| crystal | system | theory | remark | result |
|---|---|---|---|---|
| amorphous SiO2 with 4.1 OH per nm², carrying the product of O-H* + MoCl5 → O-MoCl4* + HCl | reaction MoCl4* + H2 → MoHCl3* + HCl, 1.45 nm² cell | rev-vdW-DF2//r2SCAN+rVV10 | not checked against measurements; from a constrained structure, not a true saddle; one patch of a glass that a learned potential made; the precursor's own reaction is doubtful; the slab has a lower form | E<sub>TS</sub> relative to the separated reactants 0.89 eV |
| clean ruthenium (0001) surface | reaction Ru(chd)(CO)3 → Ru(chd)(CO)3* (between the inhibitors; Ru(chd)(CO)3 = tricarbonyl(1,3-cyclohexadiene)ruthenium) at a full inhibitor layer of butanal (bound by butanal → C4H7O* + ½ H2; 3.8 per nm²), less one molecule per cell,, 1.57 nm² supercell | rev-vdW-DF2//r2SCAN+rVV10 | not checked against measurements; the inhibitors move aside, over an unknown barrier; the top may be a constrained point on the way into the layer | E<sub>TS</sub> relative to the separated reactants 0.19 eV; activation energy from the adsorbed state 0.68 eV |
| clean tungsten (110) surface | reaction Mo(NMe2)4 → C8H23MoN4* + H* (by C-H scission; Mo(NMe2)4 = tetrakis(dimethylamido)molybdenum) at a full inhibitor layer of acetylacetone (enol) (bound by Hacac → C5H7O2* + ½ H2; 2.7 per nm²), less one molecule per cell,, 1.48 nm² supercell | optB88-vdW//r2SCAN+rVV10 | not checked against measurements; an unconfirmed saddle | E<sub>TS</sub> relative to the separated reactants -0.54 eV; transition-state energy difference between the inhibited and uninhibited surfaces (inhibited − uninhibited, each at its best site) 3.10 eV |
| non-crystalline Al<sub>2</sub>O<sub>3</sub> with 7.2 surface OH groups per square nanometer | reaction O-H* + HfCl4 → O-HfCl3* + HCl at a full inhibitor layer of acetic acid (bound by AcOH + OH* → C2H3O2* + H2O; 5.4 per nm²), less one molecule per cell,, 1.11 nm² supercell | ωB97M-V//r2SCAN+rVV10 | not checked against measurements; one patch of a glass that a learned potential made; the reference layer relaxed to a lower form; the slab has a lower form | E<sub>TS</sub> relative to the separated reactants 0.04 eV; activation energy from the adsorbed state 1.95 eV; transition-state energy difference between the inhibited and uninhibited surfaces (inhibited − uninhibited, each at its best site) 1.96 eV; net reaction energy with reactants and products at infinite separation -0.54 eV |
| amorphous Si3N4 with 4.3 NH2 and 4.3 NH per nm² | reaction [C4H11N]* + MoCl5 → [C4H11N]·MoCl5 at a full inhibitor layer of butylamine (bound by BuNH2 → C4H11N*; 1.7 per nm²), 1.16 nm² cell | optB88-vdW//r2SCAN+rVV10 | not checked against measurements; an unconfirmed saddle; its edge-sharing tetrahedra may be unusually reactive; one patch of a glass that a learned potential made; the slab has a lower form | E<sub>TS</sub> relative to the separated reactants -1.11 eV; activation energy from the adsorbed state 1.21 eV |
| non-crystalline HfO<sub>2</sub> with 6.7 surface OH groups per square nanometer | reaction O-[C4H12NSi]* + Hf(NEtMe)4 → O-Hf(NEtMe)3* + [C4H12NSi]NEtMe (Hf(NEtMe)4 = tetrakis(ethylmethylamido)hafnium) at a full inhibitor layer of bis(dimethylamino)dimethylsilane (bound by SiMe2(NMe2)2 + H* → SiC4H12N* + C2H7N; 1.7 per nm²), less one molecule per cell,, 1.19 nm² supercell | optB88-vdW//r2SCAN+rVV10 | not checked against measurements; from a constrained structure, not a true saddle; one patch of a glass that a learned potential made | E<sub>TS</sub> relative to the separated reactants -0.38 eV |